{"compound": "low-cristobalite SiO2(101) carrying 4.9 single (Q³) SiOH groups per 100 Å²", "system": "reaction Ga-O-H* + Ti(OMe)4 → Ga-O-Ti(OMe)3* + MeOH (next cycle's ligand exchange; following O-H* + GaMe3 → O-GaMe2* + CH4 and then O-GaMe2* + H2O → O-GaMe(OH)* + CH4 and then O-GaMe(OH)* + H2O → O-Ga(OH)2* + CH4; the grafted Ga is bonded to one O and one OH of the surface), 1.63 nm² surface cell", "method": "HSE06-D3(BJ)//r2SCAN+rVV10 with a ωB97M-V cluster correction", "remark": "not checked against measurements; includes a rearrangement of the surface; other bonds change too; the reference surface relaxed to a lower form; the starting fragment isn't quite the equation's", "adsorption energy before reaction (negative if bound) [eV]": -1.65}